First-principles data

Hf5Zn in P4/mmm was studied in DFT (r2SCAN), where its shortest Hf–Zn bond length equals 2.88 Å and its shortest Hf–Hf distance equals 3.11 Å.

Within DFT (r2SCAN), cubic SrNiP in P2_13, No. 198 is found to have a mean atomic volume of 19 Å^3/atom.

Within r²SCAN+rVV10, triclinic In2(SO4)3·5H2O in P-1, No. 2 is found to have a calculated volume deformation potential of the minimum direct band gap of -3.38 eV and a hydrostatic bulk modulus of 32.6 GPa.

Within DFT (r2SCAN), orthorhombic Hf2Rh5Sb in Pbam, No. 55 is found to have a Fermi-level density of states g(E_F) in the presence of SOC of 0.06 per eV per atom.

Within r²SCAN+rVV10, NiS2 in R-3m is found to have a Ni 3d electron count per atom (filled states) of 8.4, a mean energy of the filled nickel 3d states measured from the Fermi level of -3.37 eV, a S 3p electron count per atom (filled states) of 4.4 and a mean energy of the filled sulfur 3p states measured from the Fermi level of -3.81 eV.

Within r²SCAN+rVV10, tetragonal Ba2La4As3O2 in I4/mmm, No. 139 is found to have a Ba 5p electron count per atom (filled states) of 5.9, a mean energy of the filled barium 5p states measured from the Fermi level of -14.31 eV, a La 5d electron count per atom (filled states) of 1.9, a mean energy of the filled lanthanum 5d states measured from the Fermi level of -2.79 eV, a La 4f electron count per atom (filled states) of 0.2 and a mean energy of the filled lanthanum 4f states measured from the Fermi level of -2.83 eV.

Within r²SCAN+rVV10, monoclinic Ca3Y2UAs6 in C2/m, No. 12 is found to have an Y 4d electron count per atom (filled states) of 1.9, a U 6d electron count per atom (filled states) of 3.0, a U 5f electron count per atom (filled states) of 2.7, an occupied U 5f band centre relative to the VBM of -0.58 eV, an As 4s electron count per atom (filled states) of 1.6 and an occupied As 4s band centre relative to the VBM of -9.45 eV.

Within DFT (r2SCAN), the 99Ru Mössbauer parameters of tetragonal YNb2Ru2 in I4/mmm, No. 139 is found to have an isomeric shift of ruthenium referred to Ru metal of 0.40 mm/s, a Ru quadrupole coupling constant of -0.64 mm/s, a V_zz(Ru) of -8.32 ×10²¹ V/m² and an electric field gradient asymmetry η at the ruthenium nucleus of 0.00.

monoclinic Na3WN3 in Cc, No. 9 was studied in r²SCAN shifted to the HSE06 gap, where its n_∞ equals 2.14, its optical dielectric constant equals 4.57, its real part of the complex refractive index at 589 nm equals 2.25, its birefringence Δn at long wavelengths equals 0.030, its birefringence Δn at 589 nm equals 0.033 and its Abbe no. equals 12.

rhombohedral VGa12Al6 in R-3, No. 148 was studied in DFT (r2SCAN), where its Al NQCC (absolute value) equals 11.0 MHz and its highest ν_NQR(Al) equals 3.12 MHz.

Zn2IrBr8 in C2/m was studied in r²SCAN+rVV10, where its calculated min. direct gap equals 0.31 eV.

Within r²SCAN+rVV10, Sr2CuAgSb2 in P-6m2 is found to have an average Bader volume per Sr atom of 19.9 Å³, an average Bader volume per Cu atom of 20.9 Å³, an average Bader volume per Ag atom of 25.1 Å³ and an average Bader volume per Sb atom of 38.0 Å³.

Within r²SCAN+rVV10, monoclinic C12H8Cl4N2 in C2/c, No. 15 is found to have a m*_h,a of 0.99 m0 and a m_h* along b of 1.6 m0.

orthorhombic Nb3C2 in Fddd, No. 70 was studied in DFT (r2SCAN), where its Nb 4d electron count per atom (filled states) equals 4.0, its mean energy of the filled niobium 4d states measured from the Fermi level equals -3.29 eV, its C 2p electron count per atom (filled states) equals 3.2 and its mean energy of the filled carbon 2p states measured from the Fermi level equals -4.53 eV.

Within r²SCAN+U, triclinic Ca3LaMn2Ir2O12 in P1, No. 1 is found to have a Drude plasma frequency of 0.88 eV, a Fermi velocity v_F (rms) of 1.23 ×10⁵ m/s, a ρ_0 × λ of 84.2 ×10⁻¹⁶ Ω m², a minimum unscreened plasma frequency of 0.65 eV, an ω_p,max of 1.06 eV and a figure of merit ρλ along the optimal transport axis of 62.3 ×10⁻¹⁶ Ω m².

orthorhombic KAuNpS3 in Cmcm, No. 63 was studied in r²SCAN+rVV10, where its m_e* (DOS) equals 7.2 m0, its effective density of states for electrons at T = 300 K equals 4.8e+20 cm⁻³, its energy offset of the next same-spin conduction band equals 0.00 eV, its effective hole mass equals 3.5 m0, its density-of-states mass m_d* for holes equals 5.3 m0 and its N_v at 300 K equals 3e+20 cm⁻³.

hexagonal Hf6MnP2 in P-62m, No. 189 was studied in DFT (r2SCAN), where its unsigned on-site spin magnetic moment (Mn, w/ SOC) equals 2.34 Bohr magnetons.

Within r²SCAN+rVV10, trigonal Cs3NaHg2Cl8 in P-3m1, No. 164 is found to have a m_e* (DOS) of 0.57 m0, an effective density of states for electrons at T = 300 K of 1.1e+19 cm⁻³, a spacing of the two lowest CBs of 0.51 eV, an effective hole mass of 3.3 m0, a density-of-states mass m_d* for holes of 6.4 m0 and a N_v at 300 K of 4.1e+20 cm⁻³.

Fr3Ni2F7 in I4/mmm was studied in r²SCAN+U, where its enthalpy of formation equals -2.6 eV/atom.

Within r²SCAN+rVV10, triclinic Sr3Sb5 in P-1, No. 2 is found to have a mean Bader effective charge Q_B of Sr of 1.40 e and a mean Bader effective charge Q_B of Sb of -0.84 e.

monoclinic Y2CrMnSi2C in Cm, No. 8 was studied in DFT (r2SCAN), where its elastic stiffness C46 equals 8.5 GPa.

monoclinic Ga2Al2GeO8 in C2/m, No. 12 was studied in DFT (r2SCAN), where its Al NQCC (absolute value) equals 2.84 MHz, its highest ν_NQR(Al) equals 0.786 MHz, its V_zz(Ge) equals -8.82 ×10²¹ V/m², its electric field gradient asymmetry η at the germanium nucleus equals 0.37, its Ge NQCC (absolute value) equals 41.8 MHz and its highest ν_NQR(Ge) equals 6.89 MHz.

Within DFT (r2SCAN), orthorhombic BaSbO(BO3) in Pnma, No. 62 is found to have a m_h* along b of 0.82 m0, a m*_h,a of 12 m0 and a hole mass parallel to the c-axis of 24 m0.

Within r²SCAN+rVV10 shifted to the HSE06 gap, monoclinic C8H8I2 in P2_1/c, No. 14 is found to have a lowest photon energy with direct absorption coefficient α_dir ≥ 1 μm⁻¹ of 3.46 eV, a calculated absorption onset relative to the band gap of 0.08 eV, a lowest photon energy with direct absorption coefficient α_dir ≥ 10 μm⁻¹ of 3.55 eV, an α at 589 nm (direct transitions only) of 0.00 per μm and an ideal PCE at 0.5 μm absorber thickness (direct transitions only) of 1.4 %.

tetragonal Ba2NiZn4 in I4/mmm, No. 139 was studied in DFT (r2SCAN), where its elastic stiffness C11 equals 95.0 GPa, its elastic stiffness C12 equals 7.5 GPa, its elastic stiffness C13 equals 16.4 GPa, its elastic stiffness C33 equals 59.7 GPa, its elastic stiffness C44 equals 4.0 GPa and its elastic stiffness C66 equals 17.3 GPa.

monoclinic Rh4IrPt3 in C2/m, No. 12 was studied in DFT (r2SCAN), where its unscreened Drude plasma energy equals 6.76 eV, its lowest principal unscreened plasma frequency equals 6.54 eV, its plasmonic figure of merit −ε′/ε″ at 633 nm equals 1.1, its solar energy absorption of an opaque layer equals 17 %, its luminous transmittance of a 10 nm thick film equals 12 % and its width of the photon-energy range with hyperbolic dispersion equals 0.00 eV.

tetragonal Ti4Ir5Zn in P4/mmm, No. 123 was studied in DFT (r2SCAN), where its Fermi-level density of states g(E_F) in the presence of SOC equals 0.64 per eV per atom and its cohesive energy with SOC equals 6.04 eV/atom.

monoclinic Cs3Sr2NpSe6 in C2/m, No. 12 was studied in r²SCAN+rVV10, where its largest spin magnetic moment in an atom-centered sphere equals 2.65 Bohr magnetons.

LaRhAl11 in C2/m was studied in DFT (r2SCAN), where its elastic stiffness C46 equals -13.6 GPa.

monoclinic Zn2MnWO6 in P2_1/c, No. 14 was studied in r²SCAN+U, where its average Bader volume per Zn atom equals 9.4 Å³, its average Bader volume per Mn atom equals 9.8 Å³, its average Bader volume per W atom equals 8.5 Å³ and its average Bader volume per O atom equals 11.8 Å³.

trigonal LiVMoF6 in P-31c, No. 163 was studied in r²SCAN+U, where its enthalpy of formation equals -3.0 eV/atom.

Within DFT (r2SCAN), CrFe14Co in Cmmm is found to have a Cr-3d N(E_F) per eV per Cr atom of 0.48, a Fe-3d N(E_F) per eV per Fe atom of 0.43 and a Co-3d N(E_F) per eV per Co atom of 0.16.